Computed values

crystal; space group; case; theory; remark; net spin moment of the cell [μB]; largest spin moment on one atom [μB]
cubic Ba₂PoMnO₆; Fm3̄m; neutral point defect Mnᵢ, 40-site supercell; r2SCAN0; not the ground state; 17; 3.769